First-principles data

Task: estimate the DFT (PBEsol) result for a V_Mg (q = 0) center in MgLa₄Zn [No. 123] (24-atom cell).
Answer: DOS near EF (about ±0.4 eV) 1.309 states/eV per atom

Q: What does B1WC give for a Ba_Cs center in CsTe [No. 55] (6.25% Ba)?
A: The computed largest gap near EF is 0.877 eV, the cell spin magnetic moment is 1 Bohr magnetons and the largest atomic spin magnetic moment is 0.147 Bohr magnetons.

Task: estimate the r2SCAN+rVV10 result for the (11-20) surface of YNi4ZnSn2 [R-3m] (6.3 Å film).
Answer: surface formation energy 1.62 J/m^2

Task: estimate the DFT-LDA result for La8AsP3Te4 [R-3m].
Answer: DOS near EF (about ±0.4 eV) 0.385 states/eV per atom